First-principles data

When orthorhombic BaF4Mg (Cmc2_1) is calculated with HSEsol, the bulk modulus is 64 GPa. In the lab, BaF4Mg (Cmc21) shows a bulk modulus of 60.65 GPa (orthorhombic, 293 K, adiabatic, Hill average of single-crystal constants, ultrasonic pulse).

We ran MS2 on Heusler AlHfPd2 (Fm-3m) and found that its lattice constant a is 6.353 Å. In experiments on it, a = 6.37 Å (L2_1, polycrystal, powder XRD Rietveld).